Q: What does r2SCAN+rVV10 give for Bi$_3$GaS$_3$Te$_3$ (Pm) ((001) plane strained biaxially by +1.2%)?
A: The median photon energy of the optical transitions is 3.070 eV, the E$_{strained}$ − E$_{unstrained}$ is 1.693 meV atom⁻¹ and the avg. in-plane stress (+ = tension) is 0.771 GPa.

Q: What does DFT (PBEsol) give for ordered K$_{0.5}$Na$_{0.5}$Zn$_{0.5}$Cd$_{0.5}$Sb$_{0.5}$As$_{0.5}$ (P3m1)?
A: The median photon energy of the optical transitions is 2.541 eV.

Q: What does mTASK give for K$_2$SBr$_3$Cl$_3$ (Fmm2)?
A: The median photon energy of the optical transitions is 4.572 eV.

Q: What does r2SCAN meta-GGA give for pyrochlore bismuth stannate (Fd$\bar{3}$m) (uniaxially strained by +1% along [110])?
A: The median photon energy of the optical transitions is 6.523 eV, the E$_{strained}$ − E$_{unstrained}$ is 0.740 meV atom⁻¹ and the σ$_{uniaxial}$ (tensile > 0) is 2.028 GPa.

Task: estimate the DFT (PBEsol) result for chalcopyrite magnesium silicon arsenide (I$\bar{4}$2d) ((100) plane strained biaxially by -1.5%).
Answer: median photon energy of the optical transitions 3.906 eV, E$_{strained}$ − E$_{unstrained}$ 3.051 meV atom⁻¹ and avg. in-plane stress (+ = tension) -1.373 GPa

Q: What does rev-vdW-DF2 give for ordered In$_{0.5}$Al$_{0.5}$Cl$_3$ (C2) (uniaxial ε_[100] = +1.5%, ε$_⊥$ = 0)?
A: The median photon energy of the optical transitions is 8.853 eV, the E$_{strained}$ − E$_{unstrained}$ is 0.518 meV atom⁻¹ and the σ$_{uniaxial}$ (tensile > 0) is 0.766 GPa.

Task: estimate the TASK result for SnPtSe4 (C2/m).
Answer: median photon energy of the optical transitions 3.693 eV

Q: What does DFT (PBEsol) give for RbAlSe$_2$O$_8$ (P$\bar{3}$m1) (8 GPa)?
A: The median photon energy of the optical transitions is 10.46 eV.